DFT results

Compound  Space group  System  Theory  Remark  Result  observed
Si4Ge3C  P-43m, No. 215  -  PW91  doubtful: it includes the strain energy of another functional's geometry  mixing energy relative to SiC and SiGe in the F-43m structure 268.2 meV per atom  -
ordered Hf0.5Zr0.5S3  Pm, No. 6  nanosheet, 1 layer  DFT-PBE  doubtful  EA 5.0 eV  -
fluorite-type Al2Cu  Fm-3m  Co substituting for Cu, 25% Co  RPBE  -  DOS within ~0.4 eV of EF 0.388 states/eV per atom  -
NiAsSe  P2_13, No. 198  silicon substituting for arsenic (Si_As), 1 in 8  DFT-PBE  -  length of lattice vector a 5.861 Å; average nearest-neighbor distance at the 4-coordinate dopant site 2.393 Å; per-atom volume change ΔV/V0 -0.932 %  -
hexagonal cerium sesquioxide  -  (0001) surface, 11.9 Å film  revPBE  -  work function φ 2.4 eV  Ce2O3 (phase not stated): work function 3.21 eV (1700 K, effective work function, thermionic emission)
Sb2Te3  Pnma  sheet, 2 layers  HSE03  -  theoretical electronic band gap 0.7 eV  bulk Sb2Te3 (phase not stated): band gap 0.3 eV (thermal gap, slowly crystallized samples; zero gap also reported)
Y2CdS4  I4_1/amd, No. 141  bismuth substituting for cadmium (Bi_Cd), 1 in 4  DFT-r2SCAN  -  theoretical largest energy gap near the Fermi level 1.730 eV; theoretical HOMO-LUMO gap 0.000 eV  -
body-centered cubic lithium metal  -  (110) surface, 9.7 Å film  DFT-PBEsol  -  DOS within ~0.2 eV of EF 0.514 states/eV per atom  -
Au4In7Bi  Amm2, No. 38  tin substituting for indium (Sn_In) (site 5 of 5), 14.3% Sn  DFT-PBE  -  length of lattice vector a 4.742 Å; unit cell dimension b 9.544 Å; c-axis lattice parameter 13.54 Å; average nearest-neighbor distance at the 4-coordinate dopant site 2.914 Å; per-atom volume change ΔV/V0 0.494 %  -
beta-tin nitride  -  (0001) surface, 3.4 Å film  DFT (LDA)  doubtful: it includes the strain energy of another functional's geometry  specific surface energy 1.0 J/m^2  -
W2SeTe3  C2/m  sheet, 2 layers  GLLB-SC  -  electron effective mass m* 0.54 m_e  -
ScInO3  R32, No. 155  -  SevenNet-l3i5 (machine-learned potential)  -  G_Hill 64.43 GPa; isotropic Young's modulus in the Voigt–Reuss–Hill (VRH) scheme 170.8 GPa; elastic constant C11 268.3 GPa; elastic constant C12 141.3 GPa; elastic constant C13 111.7 GPa; elastic constant C33 218.8 GPa  -
CaSn  Cmcm, No. 63  (010) surface, 22.6 Å film  DFT (LDA)  -  specific surface energy 0.5 J/m^2  -
ordered CuAl0.5Ga0.5O2  P-3m1, No. 164  zinc substituting for copper (Zn_Cu), 1 in 8  SevenNet-0 (machine-learned potential)  -  substitution energy E_sub -0.2 eV  -
Mg2ZnSi2  P2/c, No. 13  (001) surface, 6.7 Å film  DFT-PBE  -  work function φ 3.5 eV  -
ordered HfMo0.5W0.5O5  Cm, No. 8  zirconium substituting for hafnium (Zr_Hf) (site 2 of 2), 1 in 4  DFT-PBEsol  doubtful: the average over energy may be far from the value at the Fermi level itself, and can even change the other way  DOS within ~0.4 eV of EF 0.029 states/eV per atom  -
KAg3Se2  C2/m, No. 12  (110) surface, 4.2 Å film  DFT-PBE  -  specific surface energy 0.2 J/m^2  -
WGeSi  I4mm, No. 107  indium substituting for germanium (In_Ge), 1 in 9  DFT-PBEsol  -  DOS within ~0.4 eV of EF 0.222 states/eV per atom  -
ordered InTe0.5Se0.5  P6_3mc, No. 186  -  DFT (LDA)  doubtful: the gap is so narrow that the bands may be crossed or inverted  theoretical electronic band gap 0.1 eV  -
NbWSe4  P-6m2  -  GFN1-xTB (tight binding)  -  DOS within ~0.4 eV of EF 0.574 states/eV per atom  -
rock-salt cesium fluoride  -  (110) surface, 12.8 Å film  DFT-HSE06  -  theoretical electronic band gap 5.7 eV  bulk CsF (rocksalt, Fm-3m): band gap 9.9 eV
Se2S  C2, No. 5  -  r2SCAN+D3(BJ)  doubtful: it relaxed to a cell whose proportions differ from the given one's by over 8%  electron effective mass m* 0.33 m_e  -
GaAl2N3  Cm, No. 8  titanium substituting for gallium (Ti_Ga) (site 2 of 2), 1 in 6  DFT-PBE  -  length of lattice vector a 11.55 Å; unit cell dimension b 3.174 Å; c-axis lattice parameter 7.505 Å; average nearest-neighbor distance at the 4-coordinate dopant site 2.002 Å; per-atom volume change ΔV/V0 0.764 %  -
CdHgSe2  P-4m2  Al substituting for Hg, under +0.5% of biaxial strain in the (001) plane, 12.5% Al  DFT (LDA)  -  theoretical HOMO-LUMO gap 0.000 eV  -